Simulation summary

| Compound | Case | Method | Remark | Result |
|---|---|---|---|---|
| hydroxylated α-Al2O3(0001), with 15.3 bridging OH per nm² | reaction Ru(chd)(CO)3 → Ru(chd)(CO)2* + CO (neutral ligand's displacement; chd = 1,3-cyclohexadiene), 1.37 nm² cell | HSE06-D3(BJ)//r2SCAN+rVV10 | not checked against measurements; a higher saddle may lie on the way; a lower path may exist; the saddle may be that of another motion | activation barrier (from the adsorbed state) 1.80 eV; transition-state energy (relative to the separated reactants) 0.95 eV; reverse barrier (from the adsorbed products) 0.25 eV; overall barrier (largest rise from any state to a later one, desorption included) 1.84 eV |
| H–Si(110) (every top-layer Si singly H-terminated) | reaction Si-H* + SiH3Cl → Si-Cl* + SiH4, simulation cell cross-section 1.25 nm² | HSE06-D3(BJ)//r2SCAN+rVV10 | r2SCAN+rVV10 missed its lab check on barriers | activation barrier (from the adsorbed state) 1.84 eV; transition-state energy (relative to the separated reactants) 1.55 eV |
| amorphous HfO2 with 6.7 OH per nm² | reaction C3H9OSi* + H* → C3H10OSi at a full inhibitor layer of chlorotrimethylsilane (bound by SiMe3Cl + H* → SiC3H9* + HCl; 2.5 per nm²), 1.19 nm² cell | ωB97M-V//r2SCAN+rVV10 | r2SCAN+rVV10 missed its lab check on layers' densities and losses; one patch of a glass that a learned potential made | activation barrier 0.88 eV; reaction energy (to the adsorbed products) 0.82 eV; reaction energy (to the separated products) 2.36 eV; desorption energy of the gaseous product 1.54 eV |
| methylated a-SiO2 slab modeling SiOCH, bearing 2.8 Si-CH3 groups and 1.4 OH groups per nm² | reaction APTES → C9H22NO3Si* + H* (by N-H scission, opening one of the surface's Si-O bonds; APTES = (3-aminopropyl)triethoxysilane), simulation cell cross-section 1.45 nm² | r2SCAN+rVV10 | this method missed its lab check on barriers; one patch of a glass that a learned potential made; the slab may have a lower form | activation barrier (from the adsorbed state) 1.34 eV; transition-state energy (relative to the separated reactants) -0.10 eV |
| clean Si(001)-(2×1) surface with a nearby Ge atom in the nearest equivalent top site without a bond to the reaction site | reaction SiH3CH3(g) → SiH2CH3* + H* (dissociative adsorption) at the two atoms of one dimer (bare Si and bare Si), periodic surface cell, 2.36 nm² | HSE06-D3(BJ)//r2SCAN+rVV10 | r2SCAN+rVV10 missed its lab check on barriers | activation barrier (from the adsorbed state) 0.40 eV; transition-state energy (relative to the separated reactants) -0.38 eV; reverse barrier 2.02 eV; overall barrier (largest rise from any state to a later one) 0.40 eV |
| otherwise hydrogen-covered silicon (001)-(2×1) surface | reaction SiH2Cl2(g) → SiH2Cl* + Cl* (dissociative adsorption; SiH2Cl goes to the Si atom and Cl to the Sb atom) at the two atoms of one dimer (bare Si and bare Sb), periodic surface cell, 2.36 nm² | r2SCAN+rVV10 | this method missed its lab check on barriers; other bonds change too; the surface rearranged as it relaxed | activation barrier (from the start of the path) 0.97 eV; transition-state energy (relative to the separated reactants) 0.63 eV; reverse barrier 0.68 eV; overall barrier (largest rise from any state to a later one) 0.97 eV |
| TiN(111), with a full layer of O in the places of the next N, and H on one O in three | reaction O-H* + SiMe3(NMe2) → O-SiMe3* + HNMe2 (first ligand exchange), periodic surface cell, 0.93 nm² | rev-vdW-DF2//r2SCAN+rVV10 | r2SCAN+rVV10 missed its lab check on barriers; a higher saddle may lie on the way; the saddle covers only a later part of the step | activation barrier (from an intermediate) 1.49 eV; transition-state energy (relative to the separated reactants) 0.33 eV; reverse barrier (from the adsorbed products) 1.48 eV; overall barrier (largest rise from any state to a later one, desorption included) 1.49 eV |
| clean TiSi2(001) with the C54 structure | reaction Si(nPr)(OMe)3 → Si(nPr)(OMe)2* + OMe* (Si(nPr)(OMe)3 = trimethoxy(propyl)silane), simulation cell cross-section 1.57 nm² | optB88-vdW//r2SCAN+rVV10 | r2SCAN+rVV10 missed its lab check on barriers; a lower, reacted state exists; includes a rearrangement of the surface; the slab has a lower form | activation barrier (from the adsorbed state) 0.11 eV |
| amorphous Si3N4 with 4.3 NH2 and 4.3 NH per nm² | etch step (*N)3Si(NH2) + HF(g) + HF(g) → (*N)2SiF(NH2) + *NH + HF(g) (HF breaking the Si-N back bond, with a second HF as the proton's relay), site with one Si atom initially bonded to four N atoms (1.73, 1.73, 1.79, 1.79 Å), 1.16 nm² surface cell | RPBE//r2SCAN+rVV10 | r2SCAN+rVV10 missed its lab check on barriers; a higher saddle may lie on the way; its edge-sharing tetrahedra may be unusually reactive; one patch of a glass that a learned potential made; one site of one small amorphous model; the saddle may be that of another motion; the surface is metastable, as it has a lower form | activation barrier (from the adsorbed state) 0.72 eV; transition-state energy (relative to the separated reactants) -0.39 eV; reverse barrier (from the adsorbed products) 1.55 eV; overall barrier (largest rise from any state to a later one, desorption included) 0.93 eV |